DFT results

Compound, Space group, Method, Result, measured
Rh3SnBi2, Cmcm, r²SCAN, theoretical density 11.49 g/cm3; energy above the convex hull of competing phases 8 meV/atom; cohesive energy 4.29 eV atom⁻¹; electronic density of states at the Fermi level N(EF) 0.48 per eV per atom, -
Rb₂SiS₃, C2/m, r2SCAN+rVV10, theoretical density 2.82 g/cm3; energy above the convex hull of competing phases -40 meV/atom; cohesive energy 3.94 eV atom⁻¹, -
La₂MoN₃, Immm, r²SCAN, theoretical density 7.26 g/cm3; energy above the convex hull of competing phases 37 meV/atom; cohesive energy 5.91 eV atom⁻¹; electronic density of states at the Fermi level N(EF) 0.45 per eV per atom, -
Cu2MgV2O8, P-1, r2SCAN+U, theoretical density 4.06 g/cm3; energy above the convex hull of competing phases 64 meV/atom, -
V₄AlGeC₂, P-6m2, GGA-PBEsol, theoretical density 5.86 g/cm3; energy above the convex hull of competing phases 1 meV/atom; electronic density of states at the Fermi level N(EF) 0.44 per eV per atom, -
SrCuO₂, Cmcm, r²SCAN, theoretical density 5.34 g/cm3; energy above the convex hull of competing phases -10 meV/atom; cohesive energy 4.78 eV atom⁻¹, "density 5.32 g/cm³ (single crystal, X-ray density)"
Bi₂NiO₆, P4₂/mnm, r2SCAN+U+rVV10, theoretical density 8.47 g/cm3; energy above the convex hull of competing phases 17 meV/atom, -
PdAl₃₁Bi₁₆P₁₆, C2, r2SCAN+rVV10, theoretical density 4.91 g/cm3; energy above the convex hull of competing phases 120 meV/atom; cohesive energy 3.68 eV atom⁻¹, -